Calculated properties

Calculations on BaCuIn3 [#107] with DFT (r2SCAN) yield a modulus of rigidity of 28.5 GPa, a Young modulus of 71.7 GPa, a Poisson's ratio of 0.26, a theoretical density of 6.86 g/cc, a bulk modulus of 49.3 GPa and a universal elastic anisotropy index of 0.49.
Calculations on ScMg2TiCu4 [#123] with DFT (r2SCAN) yield a modulus of rigidity of 49.7 GPa, a Young modulus of 128 GPa, a Poisson's ratio of 0.28, a theoretical density of 5.41 g/cc, a bulk modulus of 98.0 GPa and a universal elastic anisotropy index of 0.88.
With DFT (r2SCAN), we obtain for YRu3B2 [#191] a modulus of rigidity of 111 GPa, a Young modulus of 289 GPa, a Poisson's ratio of 0.30, a theoretical density of 8.76 g/cc, a bulk modulus of 236 GPa and a universal elastic anisotropy index of 0.12.
Calculations on Ca5Ag2Bi [#140] with DFT (r2SCAN) yield a modulus of rigidity of 16.7 GPa, a Young modulus of 42.8 GPa, a Poisson's ratio of 0.28, a theoretical density of 4.26 g/cc, a bulk modulus of 32.1 GPa and a universal elastic anisotropy index of 0.63.
With DFT (r2SCAN), we obtain for MgCu4Zn8 [#139] a modulus of rigidity of 50.3 GPa, a Young modulus of 131 GPa, a Poisson's ratio of 0.30, a theoretical density of 7.40 g/cc, a bulk modulus of 108 GPa and a universal elastic anisotropy index of 0.86.
Calculations on Ti10RhSb5 [#97] with DFT (r2SCAN) yield a modulus of rigidity of 63.1 GPa, a Young modulus of 163 GPa, a Poisson's ratio of 0.29, a theoretical density of 6.84 g/cc, a bulk modulus of 132 GPa and a universal elastic anisotropy index of 0.58.
With DFT (r2SCAN), we obtain for CaY2Sn2 [#127] a modulus of rigidity of 39.7 GPa, a Young modulus of 97.0 GPa, a Poisson's ratio of 0.22, a theoretical density of 5.22 g/cc, a bulk modulus of 58.1 GPa and a universal elastic anisotropy index of 0.17.
Calculations on NiRhIn2 [P4/mmm] with DFT (r2SCAN) yield a modulus of rigidity of 43.9 GPa, a Young modulus of 120 GPa, a Poisson's ratio of 0.37, a theoretical density of 10.3 g/cc, a bulk modulus of 153 GPa and a universal elastic anisotropy index of 2.8.
Calculations on La2MnCrO6 [#2] with r2SCAN+U yield a modulus of rigidity of 82.7 GPa, a Young modulus of 213 GPa, a Poisson's ratio of 0.29, a theoretical density of 6.64 g/cc, a bulk modulus of 165 GPa and a universal elastic anisotropy index of 0.14.
Calculations on Sm3Zn11 [#71] with DFT (r2SCAN) yield a modulus of rigidity of 42.4 GPa, a Young modulus of 108 GPa, a Poisson's ratio of 0.28, a theoretical density of 7.73 g/cc, a bulk modulus of 81.5 GPa and a universal elastic anisotropy index of 0.69.
With DFT (r2SCAN), we obtain for La3Al4Si2 [#12] a modulus of rigidity of 57.6 GPa, a Young modulus of 138 GPa, a Poisson's ratio of 0.19, a theoretical density of 4.48 g/cc, a bulk modulus of 72.4 GPa and a universal elastic anisotropy index of 0.28.
Calculations on Pd3Se4 [Fd-3m] with DFT (r2SCAN) yield a modulus of rigidity of 16.2 GPa, a Young modulus of 46.0 GPa, a Poisson's ratio of 0.42, a theoretical density of 7.19 g/cc, a bulk modulus of 96.1 GPa and a universal elastic anisotropy index of 0.14.